Relaxed structures from a DFT study of these cases:
- an O vacancy with added N near the interface of amorphous ZrO2 on amorphous SiO2
- an O vacancy near the interface of amorphous ZrO2 on amorphous SiO2

They can include metastable forms and reference structures, such as a clean host or a free molecule. Learned potentials proposed many of the starting structures, and made any amorphous part.

A periodic cell (NO149Si35Zr40, charge +3), relaxed in r2SCAN:
225
Lattice="11 0 0 0 11 0 0 0 24.5741" pbc="T T T"
Si 7.987 2.303 0.262
O 7.057 3.688 0.323
Zr 3.213 10.71 0.281
O 0.63 8.615 0.428
O 1.191 3.248 0.566
Zr 4.294 7.517 0.917
O 7.014 1.19 1.008
O 9.315 2.73 1.111
Zr 10.673 4.684 1.092
O 8.816 5.756 1.128
O 6.202 8.037 1.271
Zr 10.728 10.236 1.282
O 1.516 0.224 1.413
O 8.954 8.636 1.447
Zr 7.215 9.993 1.548
O 3.906 0.794 1.939
O 3.28 9.139 2.027
O 9.049 0.088 2.113
Zr 2.213 2.125 2.107
O 0.544 5.982 2.368
O 4.153 3.261 2.495
O 3.405 6.579 2.528
Zr 7.769 4.902 2.634
Zr 5.645 1.87 2.664
O 7.374 2.946 3.046
O 0.199 9.05 3.007
O 5.76 10.686 2.989
O 0.227 1.684 3.123
Zr 9.239 1.882 3.18
O 9.713 4.181 3.168
Zr 1.716 7.648 3.314
O 1.726 3.68 3.423
O 5.873 5.358 3.435
O 7.546 9.159 3.439
Zr 9.348 8.268 3.554
Zr 3.669 10.406 3.604
Zr 3.803 4.904 3.71
O 8.203 6.49 3.894
O 2.674 1.12 4.126
Zr 0.207 5.074 4.359
O 8.236 0.575 4.538
O 5.523 1.595 4.637
O 2.127 5.976 4.695
O 10.898 7.149 4.652
O 2.782 8.733 4.664
Zr 6.666 10.204 4.938
Zr 1.061 2.081 5.045
Zr 6.553 6.283 5.25
O 9.772 2.429 5.371
O 4.604 10.318 5.431
O 3.691 3.703 5.484
O 9.163 8.948 5.524
O 0.146 0.235 5.602
O 4.509 6.228 5.604
O 6.103 8.279 5.569
O 7.108 4.434 5.799
O 1.038 3.916 5.888
O 9.863 5.308 5.983
Zr 4.246 1.805 6.154
Zr 9.21 0.532 6.319
Zr 4.191 8.308 6.364
Zr 9.964 7.373 6.541
Zr 8.722 3.8 6.586
Zr 2.626 5.123 6.649
O 2.216 1.418 6.697
O 7.305 10.803 6.856
O 7.957 6.828 7.069
Zr 1.194 10.643 7.229
O 0.383 8.602 7.271
O 5.564 2.713 7.53
O 0.879 5.963 7.643
O 2.726 9.396 7.553
O 8.463 1.992 7.726
O 4.572 0.495 7.778
O 3.299 6.81 7.753
O 10.328 10.916 8.047
O 5.013 8.698 8.224
Zr 6.532 0.977 8.35
O 2.977 3.852 8.269
O 0.242 3.123 8.46
O 8.792 4.429 8.594
Zr 1.617 7.7 8.649
O 5.91 5.62 8.903
Zr 7.832 6.372 8.984
O 9.835 6.897 9.111
O 1.85 0.328 9.182
Zr 4.891 3.838 9.16
Zr 10.896 4.899 9.213
Zr 3.854 10.27 9.262
Zr 1.882 2.383 9.436
Zr 4.804 7.288 9.727
O 8.367 0.37 9.81
O 6.973 7.95 9.804
O 5.858 10.717 9.788
O 6.733 2.546 9.896
Zr 8.758 2.549 9.886
O 3.08 8.418 9.948
O 0.467 8.99 10.011
Zr 10.348 10.726 10.032
O 3.894 2.228 10.085
O 1.007 6.345 10.274
O 3.691 5.639 10.497
O 10.76 1.605 10.611
O 9.772 4.086 10.828
O 1.38 3.758 10.928
Zr 7.203 9.669 10.94
Zr 10.42 7.618 11.083
O 9.236 9.348 11.16
N 5.476 3.939 11.305
O 5.181 8.559 11.388
O 8.651 6.537 11.521
O 3.901 10.777 11.483
Zr 4.996 1.705 11.877
O 6.068 4.804 11.883
Zr 2.227 5.501 11.872
O 6.865 0.264 12.177
O 8.761 2.127 12.277
Zr 10.692 2.973 12.349
Si 4.244 9.464 12.374
O 0.798 6.988 12.587
O 3.366 2.127 12.84
Si 8.275 6.977 13.031
O 7.228 8.242 12.954
O 2.974 8.727 13.049
Si 7.555 1.413 13.141
O 0.766 1.623 13.241
O 6.27 2.356 13.303
O 3.365 6.024 13.402
O 0.858 4.333 13.498
O 9.659 7.729 13.519
O 5.228 9.801 13.656
Si 2.253 1.524 13.847
Si 0.179 7.437 14.041
O 7.811 5.864 14.088
O 2.459 10.96 14.102
Si 6.257 8.694 14.249
Si 2.325 9.407 14.39
O 8.098 0.774 14.512
O 0.817 8.824 14.511
O 9.612 4.107 14.605
O 5.442 7.357 14.613
Si 4.331 6.142 14.684
O 5.029 4.691 14.82
Si 0.159 4.647 14.956
O 0.244 6.262 15.122
O 2.476 2.291 15.238
Si 8.282 4.848 15.285
O 7.312 9.351 15.289
O 3.092 9.115 15.758
Si 7.981 10.781 15.784
O 7.164 3.831 15.855
Si 5.546 3.894 16.132
O 3.553 6.379 16.094
O 4.865 2.434 16.343
O 0.56 3.977 16.344
O 8.825 5.726 16.522
O 9.455 10.748 16.454
Si 3.321 1.997 16.594
O 7.055 0.303 16.996
O 3.122 0.463 17.02
O 0.364 1.418 17.13
Si 3.447 9.896 17.13
O 5.019 9.82 17.342
Si 0.918 2.907 17.53
O 5.078 4.746 17.45
Si 4.293 6.177 17.532
Si 10.103 0.567 17.708
O 2.528 2.889 17.698
O 5.463 7.264 17.763
Si 8.915 5.719 18.146
Si 6.307 10.378 18.089
O 2.693 9.137 18.324
O 9.17 1.678 18.472
O 10.273 6.46 18.595
O 7.14 9.063 18.57
O 8.77 4.222 18.707
O 3.22 6.485 18.706
O 7.725 6.522 18.814
O 0.202 3.304 18.926
Si 6.559 7.583 18.9
O 10.446 10.484 18.855
Si 9.641 3.009 19.29
O 6.003 0.233 19.419
Si 2.679 7.891 19.355
O 1.183 7.689 19.828
Si 10.684 7.183 19.981
Si 9.835 10.103 20.309
O 5.967 7.408 20.398
O 9.793 8.487 20.388
O 8.357 10.698 20.591
O 3.562 8.313 20.66
Si 6.902 0.38 20.751
O 9.439 2.861 20.901
O 7.013 1.958 21.062
O 10.551 6.088 21.187
Si 4.732 7.503 21.43
O 10.811 10.793 21.412
Si 8.145 2.767 21.868
O 4.098 6.083 21.895
O 6.125 10.694 21.996
O 7.626 4.231 22.329
Si 10.732 6.526 22.734
O 1.06 7.509 22.684
O 5.321 8.305 22.741
Si 0.347 0.301 22.828
O 0.921 1.832 22.797
O 2.547 4.028 22.945
Si 3.828 5.039 23.115
O 5.119 4.052 23.181
O 9.432 7.355 23.207
Si 6.034 9.689 23.227
O 1.654 10.27 23.183
O 8.375 1.983 23.297
Si 6.601 4.551 23.545
Si 1.915 2.746 23.706
Si 1.535 8.646 23.69
O 10.93 5.34 23.827
O 6.652 6.093 23.95
O 7.457 9.395 23.977
O 10.352 0.045 24.053
O 3.095 8.609 24.141
O 3.012 1.734 24.362
O 3.746 5.896 24.482
O 5.189 10.303 24.491
Zr 8.051 7.405 24.551

A periodic cell (NO149Si35Zr40, charge +5), relaxed in r2SCAN:
225
Lattice="11 0 0 0 11 0 0 0 24.5741" pbc="T T T"
O 5.208 10.218 0.03
Si 8.002 2.342 0.228
Zr 3.205 10.724 0.232
O 7.056 3.719 0.306
O 0.642 8.624 0.36
O 1.219 3.235 0.532
Zr 4.351 7.558 0.853
O 7.032 1.213 0.97
Zr 10.73 4.713 1.047
O 9.333 2.782 1.079
O 8.877 5.779 1.095
Zr 10.741 10.253 1.177
O 6.266 8.025 1.283
O 1.535 0.245 1.361
O 9.002 8.669 1.389
Zr 7.231 9.995 1.496
O 3.902 0.813 1.925
O 3.251 9.136 2.016
O 9.1 0.133 2.061
Zr 2.233 2.148 2.051
O 0.636 6.007 2.331
O 4.205 3.279 2.415
O 3.496 6.609 2.488
Zr 5.696 1.887 2.579
Zr 7.842 4.907 2.59
O 0.258 9.084 2.925
O 5.773 10.683 2.931
O 7.433 2.959 3.015
O 0.326 1.713 3.105
Zr 9.32 1.912 3.122
O 9.783 4.219 3.154
Zr 1.793 7.692 3.211
O 1.801 3.702 3.411
O 5.947 5.356 3.428
Zr 9.414 8.306 3.444
O 7.624 9.22 3.401
Zr 3.864 4.907 3.619
Zr 3.708 10.426 3.561
O 8.27 6.53 3.857
O 2.797 1.158 4.226
Zr 0.31 5.114 4.329
O 8.31 0.63 4.503
O 5.643 1.576 4.564
O 10.968 7.198 4.567
O 2.848 8.754 4.635
O 2.213 6.011 4.662
Zr 6.718 10.272 4.864
Zr 1.147 2.139 5.033
Zr 6.617 6.328 5.172
O 9.921 2.441 5.306
O 3.827 3.715 5.399
O 9.299 9.075 5.438
O 4.646 10.384 5.412
O 6.136 8.325 5.464
O 0.302 0.249 5.611
O 4.565 6.272 5.598
O 1.175 3.965 5.905
O 7.248 4.552 5.86
Zr 4.336 1.772 6.037
O 10.017 5.375 5.99
Zr 9.329 0.486 6.232
Zr 4.231 8.364 6.265
Zr 10.044 7.483 6.404
Zr 8.883 3.815 6.519
Zr 2.821 5.191 6.577
O 2.25 1.564 6.836
O 7.415 10.742 6.798
O 8.079 6.956 7.033
O 5.829 2.619 7.324
O 0.482 8.53 7.299
Zr 1.256 10.665 7.274
O 2.801 9.43 7.546
O 8.596 1.962 7.596
O 4.661 0.559 7.758
O 1.161 5.83 7.848
O 3.481 6.865 7.797
O 3.404 3.851 8.086
O 5.168 8.832 8.099
O 10.408 10.898 8.062
Zr 6.709 0.845 8.322
O 8.932 4.428 8.532
O 0.138 2.929 8.604
Zr 1.72 7.691 8.727
Zr 5.33 3.638 8.935
O 5.991 5.58 8.911
Zr 7.971 6.342 8.87
Zr 2.104 2.492 8.987
O 1.968 0.432 9.185
Zr 3.914 10.356 9.205
Zr 0.088 4.862 9.347
O 9.941 6.781 9.258
Zr 5.006 7.44 9.478
O 8.382 0.336 9.675
Zr 8.994 2.529 9.674
O 6.942 2.633 9.697
O 7.072 7.877 9.762
O 5.899 10.704 9.827
O 3.231 8.449 9.894
O 4.068 2.228 9.996
O 0.546 9.015 10.021
Zr 10.328 10.69 10.081
O 1.675 3.965 10.453
O 1.141 6.423 10.471
O 9.884 4.012 10.902
O 3.917 5.832 10.877
O 10.368 1.486 10.999
Zr 7.204 9.641 11.033
N 4.464 4.708 11.078
Zr 10.45 7.609 11.106
O 9.265 9.303 11.142
O 5.217 8.547 11.331
O 3.787 10.726 11.446
O 8.774 6.602 11.777
Zr 4.094 1.697 11.934
O 3.926 4.074 11.995
Zr 1.899 5.385 12.202
Si 4.187 9.375 12.297
O 7.287 0.025 12.362
O 2.29 2.018 12.575
O 8.203 2.451 12.646
Zr 10.108 2.85 12.652
O 0.511 6.907 12.785
O 7.175 8.241 13.034
O 2.883 8.709 12.975
O 5.642 1.933 13.073
Si 8.249 7.016 13.243
Si 7.15 1.364 13.251
O 0.691 4.26 13.502
O 3.087 6.097 13.581
O 5.14 9.822 13.551
O 0.051 1.65 13.889
Si 1.639 1.421 13.958
O 1.975 10.862 13.96
O 7.625 5.814 14.119
O 9.467 7.717 14.069
Si 0.018 7.36 14.301
Si 6.139 8.742 14.256
Si 2.239 9.343 14.355
O 9.486 4.115 14.637
O 5.29 7.405 14.571
O 0.831 8.655 14.711
O 7.515 1.019 14.771
O 4.893 4.737 14.829
Si 4.195 6.203 14.77
Si 0.053 4.546 15.03
O 2.454 2.147 15.129
Si 8.147 4.857 15.332
O 0.245 6.12 15.287
O 7.086 9.453 15.345
O 3.209 9.204 15.611
O 7.034 3.826 15.857
Si 7.71 10.883 15.898
Si 5.421 3.889 16.125
O 4.796 2.402 16.225
O 3.499 6.443 16.207
O 0.459 3.767 16.336
O 9.258 10.868 16.376
Si 3.281 1.917 16.515
O 8.718 5.739 16.547
O 3.136 0.4 16.984
Si 3.414 9.829 17.097
O 6.901 0.279 17.225
O 0.343 1.264 17.178
O 4.931 4.657 17.472
O 4.932 9.666 17.522
Si 0.889 2.758 17.554
O 2.499 2.805 17.62
Si 4.264 6.138 17.616
Si 9.983 0.521 17.686
O 5.527 7.118 17.802
Si 8.921 5.715 18.167
O 2.539 9.032 18.179
Si 6.199 10.279 18.265
O 9.137 1.664 18.492
O 10.284 6.482 18.557
O 8.835 4.2 18.672
O 7.109 8.996 18.67
O 3.217 6.471 18.796
O 10.232 10.368 18.786
O 7.769 6.471 18.947
O 0.23 3.202 18.955
Si 6.569 7.498 18.972
Si 9.655 2.979 19.298
Si 2.631 7.903 19.34
O 5.867 0.108 19.601
O 1.154 7.716 19.867
Si 10.66 7.183 19.968
Si 9.745 10.066 20.302
O 5.933 7.332 20.446
O 9.746 8.453 20.431
O 3.562 8.397 20.594
O 8.284 10.662 20.684
Si 6.85 0.392 20.843
O 9.447 2.871 20.907
O 7.008 1.985 21.031
O 10.554 6.057 21.152
O 10.797 10.807 21.316
Si 4.674 7.546 21.415
Si 8.138 2.791 21.846
O 3.993 6.16 21.905
O 6.09 10.842 22.167
O 7.628 4.257 22.315
O 1.097 7.487 22.64
Si 0.355 0.307 22.728
O 0.946 1.833 22.734
Si 10.767 6.509 22.685
O 5.292 8.356 22.72
O 2.545 4.05 22.929
O 5.113 4.109 23.137
Si 3.808 5.079 23.1
O 1.657 10.273 23.107
O 9.475 7.339 23.183
O 8.376 2.006 23.273
Si 6.022 9.702 23.263
Si 6.596 4.584 23.517
Si 1.933 2.743 23.649
Si 1.549 8.651 23.622
O 10.976 5.331 23.79
O 6.654 6.125 23.936
O 10.364 0.062 23.966
O 7.47 9.388 23.955
O 3.102 8.64 24.105
O 3.04 1.734 24.308
O 3.757 5.92 24.484
Zr 8.085 7.407 24.501

A periodic cell (NO149Si35Zr40, charge +5), relaxed in r2SCAN:
225
Lattice="11 0 0 0 11 0 0 0 24.5741" pbc="T T T"
O 5.208 10.242 -0.002
Si 8.006 2.338 0.235
Zr 3.208 10.724 0.244
O 7.072 3.72 0.309
O 0.656 8.624 0.381
O 1.218 3.243 0.537
Zr 4.343 7.551 0.853
O 7.031 1.217 0.982
O 9.336 2.775 1.09
Zr 10.722 4.712 1.053
O 8.87 5.786 1.105
Zr 10.739 10.255 1.188
O 6.254 8.033 1.271
O 1.53 0.251 1.376
O 8.993 8.673 1.392
Zr 7.226 10.005 1.496
O 3.904 0.815 1.931
O 3.256 9.145 2.017
O 9.094 0.13 2.071
Zr 2.231 2.15 2.062
O 0.621 6.012 2.336
O 4.198 3.28 2.435
O 3.475 6.606 2.486
Zr 5.689 1.891 2.608
Zr 7.832 4.912 2.597
O 0.241 9.087 2.938
O 5.773 10.697 2.949
O 7.423 2.963 3.026
O 0.307 1.724 3.119
Zr 9.304 1.911 3.133
O 9.771 4.22 3.159
Zr 1.77 7.694 3.21
O 1.796 3.714 3.41
O 5.931 5.357 3.435
Zr 9.392 8.306 3.449
O 7.599 9.209 3.396
Zr 3.841 4.917 3.627
Zr 3.701 10.433 3.569
O 8.251 6.527 3.87
O 2.773 1.16 4.215
Zr 0.29 5.118 4.332
O 8.293 0.625 4.511
O 5.612 1.59 4.596
O 10.947 7.201 4.574
O 2.832 8.752 4.632
O 2.193 6.018 4.672
Zr 6.712 10.254 4.879
Zr 1.131 2.137 5.041
Zr 6.599 6.309 5.188
O 9.882 2.446 5.337
O 3.8 3.725 5.425
O 9.247 9.064 5.443
O 4.641 10.359 5.415
O 6.13 8.308 5.487
O 0.262 0.255 5.616
O 4.542 6.269 5.594
O 1.149 3.968 5.896
O 7.23 4.528 5.859
O 9.991 5.375 5.993
Zr 4.311 1.808 6.076
Zr 4.21 8.352 6.248
Zr 9.294 0.516 6.255
Zr 10.017 7.484 6.41
Zr 8.864 3.829 6.551
Zr 2.785 5.176 6.588
O 2.24 1.548 6.818
O 7.381 10.78 6.813
O 8.071 6.939 7.062
O 0.433 8.565 7.298
Zr 1.236 10.691 7.272
O 5.758 2.671 7.422
O 2.761 9.416 7.536
O 8.577 1.981 7.658
O 4.61 0.573 7.774
O 1.109 5.856 7.812
O 3.445 6.851 7.796
O 3.346 3.853 8.147
O 5.123 8.814 8.108
O 10.385 10.931 8.071
Zr 6.642 0.89 8.328
O 0.224 3.004 8.559
O 8.911 4.441 8.575
Zr 1.677 7.692 8.693
O 5.99 5.638 8.862
Zr 7.965 6.383 8.916
Zr 2.112 2.497 9.119
Zr 5.263 3.719 9.056
O 1.977 0.427 9.194
O 9.947 6.819 9.248
Zr 3.863 10.312 9.195
Zr 0.071 4.869 9.336
Zr 4.955 7.42 9.47
O 8.319 0.289 9.74
O 6.892 2.589 9.744
Zr 8.914 2.556 9.735
O 7.054 7.96 9.737
O 5.828 10.714 9.803
O 3.188 8.407 9.899
O 0.506 9.025 10.028
O 4.105 2.345 10.135
Zr 10.296 10.7 10.073
O 1.15 6.425 10.42
O 1.611 3.921 10.579
O 10.453 1.525 10.867
O 9.867 4.035 10.896
O 4.009 5.495 10.906
Zr 7.182 9.666 10.99
Zr 10.444 7.631 11.111
O 9.233 9.343 11.221
O 5.842 4.51 11.317
O 5.214 8.475 11.329
O 3.783 10.621 11.437
N 5.062 5.322 11.748
O 8.723 6.602 11.68
Zr 4.595 1.474 11.889
Zr 1.975 5.411 12.116
O 6.742 0.23 12.198
Si 4.174 9.283 12.297
O 8.392 2.27 12.507
O 2.883 2.026 12.628
Zr 10.27 2.861 12.58
O 0.576 6.908 12.731
O 7.182 8.253 13.012
O 2.884 8.601 12.986
Si 7.187 1.441 13.214
O 5.816 2.302 13.203
Si 8.249 7.006 13.172
O 0.761 4.28 13.464
O 0.399 1.623 13.562
O 3.159 5.962 13.554
O 5.101 9.741 13.579
Si 1.973 1.437 13.852
O 9.511 7.731 13.914
O 2.236 10.862 13.946
O 7.698 5.8 14.088
Si 0.054 7.387 14.229
Si 6.14 8.686 14.259
Si 2.285 9.324 14.35
O 7.663 0.877 14.63
O 9.555 4.079 14.583
O 5.332 7.33 14.571
O 0.814 8.723 14.627
O 4.966 4.668 14.839
Si 4.249 6.112 14.754
Si 0.116 4.568 14.984
O 2.501 2.183 15.16
O 0.253 6.155 15.229
Si 8.21 4.819 15.293
O 7.11 9.39 15.336
O 3.184 9.115 15.648
O 7.111 3.774 15.831
Si 7.764 10.822 15.85
Si 5.496 3.843 16.14
O 3.527 6.358 16.18
O 4.846 2.368 16.299
O 0.519 3.809 16.304
O 9.295 10.819 16.376
Si 3.312 1.907 16.542
O 8.785 5.69 16.514
O 3.114 0.377 16.957
O 6.92 0.286 17.132
O 0.333 1.297 17.13
Si 3.415 9.81 17.099
Si 0.902 2.778 17.523
O 5.035 4.658 17.474
O 4.948 9.699 17.485
O 2.512 2.79 17.642
Si 4.298 6.111 17.598
Si 10.005 0.522 17.672
O 5.508 7.158 17.783
Si 8.933 5.698 18.143
O 2.572 9.017 18.206
Si 6.225 10.309 18.208
O 9.136 1.657 18.469
O 10.296 6.451 18.558
O 7.124 9.02 18.623
O 8.807 4.197 18.683
O 3.239 6.433 18.774
O 10.289 10.391 18.785
O 0.216 3.22 18.914
O 7.769 6.493 18.86
Si 6.577 7.525 18.933
Si 9.649 2.974 19.281
Si 2.659 7.86 19.338
O 5.918 0.153 19.539
O 1.182 7.662 19.862
Si 10.678 7.163 19.962
Si 9.779 10.066 20.29
O 5.974 7.353 20.424
O 9.779 8.452 20.401
O 3.584 8.357 20.594
O 8.312 10.658 20.654
Si 6.876 0.386 20.811
O 9.458 2.854 20.893
O 7.024 1.974 21.039
O 10.549 6.056 21.161
O 10.815 10.798 21.325
Si 4.714 7.526 21.407
Si 8.156 2.781 21.847
O 4.049 6.129 21.891
O 6.098 10.798 22.108
O 7.644 4.248 22.312
O 1.093 7.492 22.649
Si 0.361 0.305 22.738
O 0.947 1.833 22.745
Si 10.762 6.515 22.692
O 5.309 8.337 22.721
O 2.557 4.045 22.93
O 5.128 4.086 23.149
Si 3.83 5.063 23.095
O 1.663 10.274 23.123
O 9.473 7.352 23.186
Si 6.027 9.699 23.246
O 8.389 2.002 23.28
Si 6.612 4.574 23.516
Si 1.553 8.651 23.634
Si 1.935 2.745 23.659
O 10.966 5.338 23.798
O 6.666 6.117 23.927
O 10.366 0.055 23.972
O 7.471 9.397 23.955
O 3.109 8.636 24.107
O 3.037 1.736 24.323
O 3.769 5.915 24.473
Zr 8.079 7.412 24.501

A periodic cell (NO149Si35Zr40, charge +4, net moment 1 μB), relaxed in r2SCAN:
225
Lattice="11 0 0 0 11 0 0 0 24.5741" pbc="T T T"
O 5.213 10.219 0.028
Si 8.004 2.342 0.227
O 7.056 3.714 0.277
Zr 3.211 10.719 0.25
O 0.651 8.625 0.374
O 1.221 3.235 0.538
Zr 4.348 7.556 0.879
O 7.034 1.214 0.968
O 9.331 2.779 1.084
Zr 10.723 4.704 1.069
O 8.863 5.772 1.113
Zr 10.741 10.25 1.195
O 6.267 8.013 1.284
O 1.532 0.245 1.362
O 9.006 8.665 1.406
Zr 7.238 9.998 1.511
O 3.904 0.809 1.93
O 3.259 9.145 2.023
O 9.092 0.13 2.063
Zr 2.231 2.141 2.069
O 0.62 6.004 2.341
O 4.198 3.278 2.416
O 3.481 6.615 2.497
Zr 5.69 1.885 2.59
Zr 7.836 4.919 2.625
O 0.255 9.086 2.942
O 5.778 10.685 2.936
O 7.421 2.963 3.011
O 0.306 1.709 3.101
Zr 9.306 1.912 3.133
O 9.776 4.213 3.166
Zr 1.79 7.694 3.244
O 1.787 3.701 3.405
O 5.934 5.372 3.433
O 7.619 9.212 3.41
Zr 9.412 8.306 3.474
Zr 3.858 4.902 3.628
Zr 3.704 10.428 3.582
O 8.266 6.535 3.878
O 2.763 1.153 4.197
Zr 0.307 5.109 4.343
O 8.3 0.624 4.503
O 5.612 1.582 4.568
O 10.964 7.193 4.589
O 2.838 8.759 4.648
O 2.209 6.008 4.663
Zr 6.71 10.265 4.878
Zr 1.128 2.125 5.038
Zr 6.606 6.328 5.203
O 9.905 2.438 5.309
O 3.822 3.729 5.384
O 4.646 10.377 5.416
O 6.142 8.328 5.489
O 9.287 9.056 5.46
O 0.28 0.244 5.611
O 4.565 6.279 5.621
O 7.247 4.524 5.807
O 1.171 3.953 5.899
O 10.007 5.364 5.996
Zr 4.334 1.805 6.076
Zr 9.31 0.485 6.248
Zr 4.243 8.372 6.32
Zr 10.033 7.46 6.437
Zr 8.864 3.808 6.528
Zr 2.814 5.199 6.593
O 2.244 1.548 6.819
O 7.397 10.747 6.801
O 8.053 6.931 7.034
O 5.792 2.627 7.348
O 0.478 8.526 7.296
Zr 1.244 10.648 7.273
O 8.57 1.961 7.594
O 2.795 9.435 7.555
O 4.641 0.54 7.755
O 1.133 5.832 7.813
O 3.454 6.868 7.798
O 3.383 3.827 8.051
O 5.144 8.813 8.144
O 10.381 10.874 8.051
Zr 6.675 0.874 8.32
O 8.895 4.428 8.532
O 0.09 2.918 8.562
Zr 1.713 7.683 8.731
O 5.971 5.592 8.889
Zr 7.939 6.345 8.89
Zr 2.074 2.482 8.968
Zr 5.279 3.667 9.012
O 1.911 0.419 9.178
O 9.924 6.79 9.223
Zr 3.907 10.366 9.243
Zr 0.058 4.851 9.315
Zr 4.966 7.416 9.57
O 8.375 0.342 9.678
Zr 8.971 2.525 9.68
O 6.919 2.642 9.7
O 7.046 7.863 9.802
O 5.897 10.731 9.821
O 3.2 8.469 9.912
O 4.018 2.176 9.965
O 0.539 9.006 10.016
Zr 10.334 10.686 10.071
O 1.63 3.938 10.389
O 1.121 6.405 10.429
O 3.868 5.881 10.807
O 9.864 4.005 10.88
O 10.368 1.479 10.999
N 4.489 4.686 10.984
Zr 7.208 9.669 11.006
Zr 10.451 7.595 11.098
O 9.266 9.295 11.118
O 5.21 8.63 11.337
O 3.792 10.801 11.47
O 8.766 6.582 11.749
Zr 4.035 1.837 11.955
O 3.855 4.047 11.961
Zr 2.01 5.377 12.113
Si 4.198 9.461 12.32
O 7.321 0.01 12.373
O 2.191 1.956 12.568
O 8.21 2.446 12.641
Zr 10.123 2.843 12.636
O 0.559 6.911 12.742
O 7.184 8.242 13.02
O 2.902 8.765 12.988
O 5.638 1.903 13.057
Si 7.15 1.359 13.242
Si 8.26 7.019 13.216
O 0.709 4.254 13.447
O 3.083 6.125 13.581
O 5.163 9.853 13.581
Si 1.59 1.404 13.981
O 0.006 1.674 13.953
O 9.507 7.724 13.998
O 1.874 10.842 14.035
O 7.651 5.837 14.127
Si 6.155 8.745 14.244
Si 0.053 7.334 14.252
Si 2.24 9.337 14.378
O 9.496 4.114 14.614
O 5.303 7.413 14.562
Si 4.203 6.212 14.747
O 0.868 8.595 14.745
O 7.511 1.019 14.771
O 4.905 4.748 14.821
Si 0.078 4.527 14.97
O 2.478 2.128 15.107
O 0.24 6.098 15.249
Si 8.172 4.862 15.322
O 7.107 9.439 15.345
O 3.231 9.224 15.625
O 7.05 3.837 15.846
Si 7.706 10.88 15.891
Si 5.437 3.9 16.108
O 4.812 2.412 16.21
O 3.525 6.456 16.198
O 0.476 3.755 16.289
O 9.251 10.867 16.387
Si 3.3 1.922 16.499
O 8.738 5.728 16.555
O 3.173 0.415 17.004
Si 3.417 9.838 17.113
O 6.88 0.268 17.214
O 0.351 1.263 17.166
Si 0.896 2.765 17.518
O 4.945 4.657 17.463
O 2.506 2.813 17.595
Si 4.298 6.148 17.595
O 4.919 9.639 17.585
Si 9.992 0.522 17.681
O 5.584 7.102 17.774
Si 8.942 5.71 18.17
O 2.513 9.051 18.183
Si 6.204 10.273 18.276
O 9.147 1.665 18.49
O 10.315 6.458 18.568
O 8.831 4.2 18.691
O 7.125 8.998 18.68
O 3.264 6.498 18.783
O 10.255 10.377 18.788
O 0.237 3.216 18.919
O 7.812 6.491 18.963
Si 6.592 7.495 18.967
Si 9.67 2.979 19.291
Si 2.648 7.912 19.333
O 5.893 0.11 19.613
O 1.185 7.678 19.881
Si 10.684 7.167 19.976
Si 9.773 10.064 20.303
O 5.93 7.313 20.428
O 9.782 8.451 20.424
O 3.579 8.417 20.584
O 8.31 10.652 20.689
Si 6.88 0.391 20.85
O 9.485 2.862 20.904
O 7.047 1.984 21.022
O 10.558 6.054 21.17
O 10.82 10.805 21.321
Si 4.681 7.555 21.406
Si 8.174 2.787 21.843
O 3.982 6.181 21.91
O 6.123 10.856 22.18
O 7.658 4.255 22.297
Si 0.369 0.302 22.74
O 0.957 1.831 22.745
Si 10.767 6.51 22.704
O 1.1 7.483 22.656
O 5.308 8.373 22.697
O 2.558 4.051 22.943
O 5.131 4.122 23.094
Si 3.821 5.086 23.099
O 1.67 10.267 23.116
O 9.48 7.351 23.196
O 8.399 2.005 23.273
Si 6.035 9.707 23.268
Si 6.616 4.585 23.492
Si 1.557 8.647 23.637
Si 1.942 2.743 23.664
O 10.967 5.332 23.808
O 6.679 6.127 23.901
O 10.373 0.051 23.972
O 7.477 9.385 23.967
O 3.112 8.629 24.113
O 3.048 1.731 24.314
O 3.791 5.912 24.492
Zr 8.089 7.404 24.519
